ZrAuGe2 (P4/mmm), Li substituting for Au, 1 in 8
functional: PET-OMat-S (machine-learned potential)
energy of substitution: -0.1 eV

Ba2Ir3O9 (I23), Fe_Ir center, 1 in every 6 substituted
functional: DFT-HSE06
remark: doubtful: the cell isn't fully relaxed
energy of substitution: -2.7 eV

Mn3Ni (Fmmm), Co_Ni center, 1 in every 8 substituted
functional: DFT-r2SCAN
remark: doubtful
energy of substitution: 0.2 eV

CaMgAg4 (F-43m), Au_Mg center, 1 in every 4 substituted
functional: DFT-r2SCAN
energy of substitution: -0.3 eV

L12 CrPt3 (Pm-3m), Ni substituting for Pt, 1 in 24
functional: DFT-PBEsol
energy of substitution: 0.2 eV

CaGe2O5 (Pbam), Se substituting for Ge (6-fold site), 1 in 8
functional: DFT-r2SCAN
energy of substitution: 4.7 eV

ScZrRh2 (P4/mmm), Hf_Sc center, 1 in every 8 substituted
functional: r2SCAN+SOC
remark: doubtful: it includes the strain energy of another functional's geometry
energy of substitution: 0.4 eV

TaV3Mo4 (Pmmm), Ti substituting for V (site 1 of 2), 1 in 12
functional: DFT-r2SCAN
energy of substitution: 0.3 eV

ZrAuAl2 (P4/mmm), Pt_Au center, 1 in every 8 substituted
functional: DFT-PBEsol
energy of substitution: -0.8 eV

Ba2LaTaO6 (R-3), Zr_Ba center, 1 in every 8 substituted
functional: DFT-PBEsol
energy of substitution: 3.0 eV

Sr2Pt4GaAl3 (C222), La substituting for Sr, 1 in 6
functional: MS0
remark: doubtful: it includes the strain energy of another functional's geometry
energy of substitution: -0.8 eV

ordered Mg0.2Zn0.8Te (I-4m2), Ga_Zn center (site 1 of 2), 1 in every 12 substituted
functional: SevenNet-0 (machine-learned potential)
energy of substitution: 0.3 eV

VPt7Ge2 (I4/mmm), W substituting for V, 1 in 5
functional: r2SCAN+rVV10
remark: doubtful: it includes the strain energy of another functional's geometry
energy of substitution: 1.0 eV

RuPtNiAl3 (P4mm), Zn_Pt center, 1 in every 4 substituted
functional: DFT-PBEsol
energy of substitution: 1.9 eV

Ga2AlAs3 (I-4m2), Sn_Ga center, -1.2% (001) epitaxial strain, dopant fraction 1/10
functional: DFT-PBEsol
energy of substitution: 1.4 eV

PbCd3Se3Te (Pmm2), I_Te center, 1 in every 4 substituted
functional: DFT-PBEsol
energy of substitution: 0.6 eV

D022 titanium trialuminide (I4/mmm), Mo_Al center (site 2 of 2), 1 in every 27 substituted
functional: DFT-HSE06
energy of substitution: 1.4 eV

CuCNS (P63mc), Hf substituting for Cu, 1 in 8
functional: DFT-r2SCAN
energy of substitution: 1.9 eV

ScPt6In (P4/mmm), Cd_In center, 1 in every 4 substituted
functional: MS-PBEl
remark: doubtful: it includes the strain energy of another functional's geometry
energy of substitution: 0.9 eV

ditantalum silicide (I4/mcm), Cd_Ta center, 1 in every 16 substituted
functional: MS-PBEl
remark: doubtful: it includes the strain energy of another functional's geometry
energy of substitution: 2.4 eV

yttrium indium oxide (P63cm), Pb_In center, 1 in every 6 substituted
functional: MACE-MPA-0 (machine-learned potential)
energy of substitution: 2.1 eV

SrMg4Pd2 (P42/mnm), Ni_Pd center, 1 in every 8 substituted
functional: DFT-HSE06
energy of substitution: 1.7 eV

EuI2 (Pbca), Te substituting for I (3-fold site), 1 in 16
functional: MACE-MPA-0+D3(BJ) (machine-learned potential)
energy of substitution: 1.5 eV

stannite Cu2CdGeTe4, Sn_Cd center, 1 in every 5 substituted
functional: DFT-r2SCAN
remark: doubtful
energy of substitution: 1.3 eV